DFT results

Compound & Case & Functional & Remark & Arrhenius activation energy of the reaction from the adsorbed state at 250 °C [eV] & log10 of the forward rate constant from the adsorbed state (s⁻¹) at 250 °C & log10 γ (γ = reaction probability per collision) at 250 °C \\
\hline
amorphous SiO2 with 4.1×10¹⁴ OH/cm² & reaction O-H* + SiH(NMe2)3 → O-SiH(NMe2)2* + HNMe2 (SiH(NMe2)3 = tris(dimethylamino)silane) at a full inhibitor layer of (dimethylamino)trimethylsilane (bound by SiMe3(NMe2) + H* → SiC3H9* + C2H7N; 2.8 per nm²), less one molecule per cell,, in-plane cell area 1.45 nm², pressure of the gas 10 Pa & transition-state theory on HSE06-D3(BJ)//r2SCAN+rVV10 & not checked against measurements; a higher saddle may lie on the way; an unconfirmed saddle; one patch of a glass that a learned potential made; the slab has a lower form; with estimated vibrations & 1.04 & 1.2 & -10.9 \\